MoCS in No. 36 by DFT (LDA) => density of states within about 0.2 eV of the Fermi level 0.203 states/eV per atom
Cu4MnSe4 in I-42m, (001) surface, 11.1 Å film by DFT (r2SCAN) => density of states within about 0.2 eV of the Fermi level 0.456 states/eV per atom, spin polarisation near the Fermi level 65.19 %, largest spin moment on one atom 3.836 μB
InSc4GeC2 in No. 187, (11-20) slab, 4.9 Å slab by DFT (LDA) (remark: doubtful) => density of states within about 0.2 eV of the Fermi level 0.424 states/eV per atom
CrW, (001)-cut slab, thickness of about 12 Å, with substitution of the outermost W by V by DFT (LDA) => density of states within about 0.2 eV of the Fermi level 1.126 states/eV per atom, spin polarisation near the Fermi level 17.65 %, largest spin moment on one atom 1.015 μB
Bi2SbTe in R-3m by hybrid DFT (HSE06) => density of states within about 0.2 eV of the Fermi level 0.585 states/eV per atom, mean Fermi velocity 10.90 10⁵ m/s
ZnMg4Ca2, (0001)-cut slab, film thickness ~15 Å, plane indexed on the ordered lattice by DFT (LDA) => density of states within about 0.2 eV of the Fermi level 0.739 states/eV per atom
PtCaSiGe2 in No. 107, (100) slab, 4.4 Å slab by r2SCAN+SOC => density of states within about 0.2 eV of the Fermi level 0.633 states/eV per atom
InPtRhHf in No. 119, (100) slab, 4.2 Å slab by r2SCAN+SOC => density of states within about 0.2 eV of the Fermi level 0.405 states/eV per atom
AlTi2 in No. 62, (100) slab, 10.2 Å slab by r2SCAN+D3(BJ) => density of states within about 0.2 eV of the Fermi level 0.966 states/eV per atom
NiPd, (11-20)-cut slab, thickness of about 8 Å, with substitution of the outermost Pd by Pt by DFT (r2SCAN) => density of states within about 0.2 eV of the Fermi level 0.854 states/eV per atom, spin polarisation near the Fermi level -63.26 %, largest spin moment on one atom 1.170 μB
HfCuZn in P-62m, (10-10) surface, 11.7 Å film by DFT (r2SCAN) => density of states within about 0.2 eV of the Fermi level 0.747 states/eV per atom
InAuMgCa, (110)-cut slab, film thickness ~12 Å, plane indexed on the ordered lattice by optB88-vdW => density of states within about 0.2 eV of the Fermi level 0.553 states/eV per atom
In4Ag in No. 87, (110) slab, 4.9 Å slab by mTASK (remark: doubtful: the k-mesh, or the interpolation on it, may be too coarse) => density of states within about 0.2 eV of the Fermi level 0.246 states/eV per atom
IrMgSrO6 in No. 149 by DFT (r2SCAN) => density of states within about 0.2 eV of the Fermi level 0.601 states/eV per atom
ZnPdRhY in No. 216 by HLE17 => density of states within about 0.2 eV of the Fermi level 0.512 states/eV per atom, mean Fermi velocity 4.758 10⁵ m/s
Hf4C2SiGe in No. 187, (11-20) slab, 6.5 Å slab by DFT (PBEsol) (remark: doubtful: the cell's symmetry or starting geometry may have kept it from a lower structure) => density of states within about 0.2 eV of the Fermi level 0.597 states/eV per atom
Bi2Pd in Fm-3m, (110) surface, 11.9 Å film by r2SCAN+SOC => density of states within about 0.2 eV of the Fermi level 0.350 states/eV per atom
In2Rh4LaCa in No. 187, (11-20) slab, 6.8 Å slab by optB88-vdW => density of states within about 0.2 eV of the Fermi level 0.963 states/eV per atom
Ga2Ni2Ba in No. 139, (100) slab, 6.2 Å slab by r2SCAN+rVV10 => density of states within about 0.2 eV of the Fermi level 0.715 states/eV per atom
LaCaO4 in No. 8, (010) slab, 4.0 Å slab by AM05 => density of states within about 0.2 eV of the Fermi level 1.050 states/eV per atom
ZrTiSi in P4/nmm by DFT (r2SCAN) => density of states within about 0.2 eV of the Fermi level 0.825 states/eV per atom
SnAu2Y2 in No. 136, (101) slab, 10.7 Å slab by hybrid DFT (HSE06) => density of states within about 0.2 eV of the Fermi level 0.456 states/eV per atom
Fe4Rh5Zn in P4/mmm, (110) surface, 8.4 Å film by hybrid DFT (HSE06) => density of states within about 0.2 eV of the Fermi level 0.266 states/eV per atom, spin polarisation near the Fermi level -38.14 %, largest spin moment on one atom 3.692 μB
SrCuAs, (11-20) film, about 8 Å thick (on the ordered crystal's own axes), with Bi for the outermost As by TM => density of states within about 0.2 eV of the Fermi level 0.349 states/eV per atom
TiSi, (010)-cut slab, slab thickness of about 8 Å by DFT (PBEsol) => density of states within about 0.2 eV of the Fermi level 0.848 states/eV per atom
Au3InAl in P21/m, (010) surface, 4.3 Å film by DFT (PBEsol) => density of states within about 0.2 eV of the Fermi level 0.530 states/eV per atom
Y5SbBi4 in No. 71, (100) slab, 8.8 Å slab by DFT (LDA) => density of states within about 0.2 eV of the Fermi level 0.249 states/eV per atom
AuYMg2 in No. 63 by DFT (LDA) => density of states within about 0.2 eV of the Fermi level 0.632 states/eV per atom
Zr2Ge in I4/mmm, (100) surface, 5.8 Å film by optPBE-vdW => density of states within about 0.2 eV of the Fermi level 1.234 states/eV per atom
Au3Sn4 in C2/m by vdW-DF3-opt2 => density of states within about 0.2 eV of the Fermi level 0.380 states/eV per atom
BiAu4Pd4 in No. 139, (100) slab, 8.7 Å slab by DFT (PBEsol) => density of states within about 0.2 eV of the Fermi level 0.532 states/eV per atom
HfIrCuAl in F-43m, (110) surface, 11.0 Å film by r2SCAN+SOC => density of states within about 0.2 eV of the Fermi level 0.488 states/eV per atom